Formula; Space group; System; Functional; Result
orthorhombic RbNb2O5; Cmmm; -2.25% biaxial strain parallel to (001), zero out-of-plane strain; rev-vdW-DF2; "density of states within about 0.2 eV of the Fermi energy 0.189 states/eV per atom; E_strained − E_unstrained 19.47 meV atom⁻¹; average in-plane stress (tensile positive) -11.51 GPa"
tetragonal HoCoCd2Ga3; P-4m2; -3% biaxial strain parallel to (001); DFT (PBE); "density of states within about 0.2 eV of the Fermi energy 0.902 states/eV per atom; electron spin polarization in an energy window around EF -40.83 %; highest spin moment of any atom 3.625 Bohr magnetons; E_strained − E_unstrained 26.74 meV atom⁻¹; average in-plane stress (tensile positive) -3.896 GPa"
ordered Hf0.4Zr0.6S2; -; ultrathin sheet; DFT (PBE); E_vac − E_VBM 6.44 eV
trigonal ordered HgSe0.5Te0.5; P3m1; uniaxial [11-20] strain of +3%; Stillinger-Weber (force field); "E_strained − E_unstrained 3.829 meV atom⁻¹; tension-positive uniaxial stress 1.315 GPa"